Simulation summary

- hcp Y in P63/mmc: SCAN total magnetic moment per atom 0.65 μB per atom
- B2 CoAl in Pm-3m: vdW-DF-cx total magnetic moment per atom 0.00 μB per atom